When the point defect Ta_Hf in monoclinic HfO₂ (charge 0, spin 1/2, about C1 symmetry, nucleus: Hf with 7 O at 2.05 to 2.25 Å, 3.44 Å from the atom with the most spin) is calculated with r²SCAN on HSE06 geometries (remark: hardly checked against measurements for such a metal; the isotropic part lacks core polarization), the isotropic hyperfine coupling constant of ¹⁷⁷Hf is 8.95 MHz and the b(¹⁷⁷Hf) in A∥ = a + 2b is 0.43 MHz.
When the C_O–V_O pair in HfZrO₄ (#7) (polar orthorhombic phase, Hf and Zr in alternate (001) planes, charge +1, spin 1/2, on the O site with 2 Hf and 2 Zr at a mean 2.19 Å and the O site with 2 Hf and 2 Zr at a mean 2.19 Å, about C1 symmetry, nucleus: Hf with 7 O at 2.03 to 2.26 Å, 4.45 Å from the atom with the most spin) is calculated with HSE06 hybrid DFT (remark: this charge is never the stable one; the isotropic part lacks core polarization), the isotropic hyperfine coupling constant of ¹⁷⁷Hf is 16.8 MHz and the b(¹⁷⁷Hf) in A∥ = a + 2b is 1.38 MHz.